GGA-PBEsol gives Ti₆N₅ (#12) a G of 163 GPa and a tensile modulus of 402 GPa.
r2SCAN meta-GGA predicts that WCoP (#189) has a G of 140 GPa and a tensile modulus of 362 GPa.
r²SCAN+U predicts that PrFeGe2O7 (P21/c) has a G of 57 GPa and a tensile modulus of 152 GPa.
r2SCAN meta-GGA gives Gd3Y5O12 (P1) a G of 63 GPa and a tensile modulus of 165 GPa.
r2SCAN meta-GGA gives Os₅As₄S₆ (#14) a G of 123 GPa and a tensile modulus of 300 GPa.
r2SCAN meta-GGA predicts that YTi₇N₈ (#225) has a G of 182 GPa and a tensile modulus of 448 GPa.
r²SCAN+rVV10 gives Cs2Cd2Te2S (C2/m) a G of 11 GPa and a tensile modulus of 27 GPa.
r2SCAN meta-GGA gives NaSrSiTe₃ (#12) a G of 11 GPa and a tensile modulus of 28 GPa.
r²SCAN+rVV10 predicts that Co₄P₃S (#6) has a G of 96 GPa and a tensile modulus of 244 GPa.
r²SCAN+rVV10 predicts that Ca₃Al₂As₄ (#15) has a G of 35 GPa and a tensile modulus of 88 GPa.
r²SCAN+rVV10 gives Th₂O₃Te (#129) a G of 51 GPa and a tensile modulus of 123 GPa.
r²SCAN+D4 gives Hf₂Te₃ (#156) a G of 27 GPa and a tensile modulus of 65 GPa.
r2SCAN meta-GGA predicts that ZrTaGa₄ (#12) has a G of 71 GPa and a tensile modulus of 179 GPa.
r2SCAN meta-GGA predicts that AlW(PO₄)₃ (#148) has a G of 53 GPa and a tensile modulus of 126 GPa.
r2SCAN meta-GGA predicts that Hf₂Cd₃In₂Sn (#47) has a G of 40 GPa and a tensile modulus of 105 GPa.
r²SCAN+rVV10 predicts that Ag10GaAl5F28 (P-1) has a G of 17 GPa and a tensile modulus of 47 GPa.
r2SCAN meta-GGA gives Co₃ZnB₂ (#191) a G of 107 GPa and a tensile modulus of 277 GPa.
r²SCAN+rVV10 predicts that NbBe₃ (#166) has a G of 137 GPa and a tensile modulus of 319 GPa.
r2SCAN meta-GGA predicts that Sc2Al2Si3 (R-3m) has a G of 46 GPa and a tensile modulus of 115 GPa.
r²SCAN+rVV10 gives Ca₃Sn₂As₂Se₂ (#164) a G of 37 GPa and a tensile modulus of 90 GPa.
r²SCAN+rVV10 predicts that Mg₄Zn₄As₂Te₃Se₂ (#160) has a G of 23 GPa and a tensile modulus of 60 GPa.
r2SCAN meta-GGA predicts that SnSeS (#156) has a G of 16 GPa and a tensile modulus of 39 GPa.
GGA-PBEsol gives Ca₂NiSi₃ (#70) a G of 49 GPa and a tensile modulus of 121 GPa.
r2SCAN meta-GGA gives NiRhBi₄ (#10) a G of 33 GPa and a tensile modulus of 87 GPa.